Compound  Symmetry  experiment  Functional  Formation energy from the elements [eV/atom]
KCd2Bi2  P4/nmm, no. 129  -  r2SCAN+rVV10  -0.25
Mg2CdZnS4  I-42m  -  r²SCAN  -1.27
Sc3TeI7  P3m1, no. 156  -  r2SCAN+rVV10  -1.42
Sc4C  P-3m1, no. 164  -  r²SCAN  -0.26
Sn5Se6  C2/m, no. 12  -  r2SCAN+rVV10  -0.42
Na7Tl  Fm-3m, no. 225  -  r²SCAN  -0.03
Ba8Bi4H2O  I4/mmm, no. 139  -  HSE  -1.26
CsNaF2  P4/nmm  -  r2SCAN+rVV10  -2.93
Ca3In4O9  Cmm2  -  r²SCAN  -2.17
Sc2NiS  Cmcm, no. 63  -  r²SCAN  -1.27
ScInN2  Pna2_1, no. 33  -  HSE  -0.85
Sc2RhIn  P4/mmm, no. 123  -  r²SCAN  -0.79
Hf2B3  Cmcm, no. 63  -  r²SCAN  -0.96
Cs3SnTe3  C2/c, no. 15  -  r2SCAN+rVV10  -1.07
TaPt  P4/mmm, no. 123  -  r²SCAN  -0.69
PbTaS2  P-6m2, no. 187  -  r²SCAN  -0.94
Ni2Ga3  P-3m1, no. 164  -  r²SCAN  -0.43
Sc3Mo4  R-3m, no. 166  -  r²SCAN  0.17
layered LiNbO2  -  -  r2SCAN+rVV10  -2.65
Hf5O2N5  C2/m, no. 12  -  r²SCAN  -2.32
PdSeO4  C2/c, no. 15  -  HSE06+D3  -0.50
nitratine (NaNO3)  R-3c  formation enthalpy -0.96979 eV/atom (298 K)  r²SCAN  -1.00
SrNi5P2  R-3m, no. 166  -  r²SCAN  -0.54
CsAgZrTe3  Cmc2_1, no. 36  -  r2SCAN+rVV10  -0.95